First-principles data

- amorphous-phase InGaZnO4, O atom (bonded to 2 In and 2 Zn; 4.00 Å from the defect) at interstitial H (charge +1; as a hydroxyl; nearest metals Ga at 2.5 Å, Zn at 2.5 Å, Zn at 2.5 Å, Zn at 2.6 Å and Ga at 3.0 Å): HSE06 on r2SCAN geometries (remark: such values missed their lab check; a learned potential made the glass; the sign means little, as η is near 1) quadrupole coupling C_Q of ¹⁷O -2.36 MHz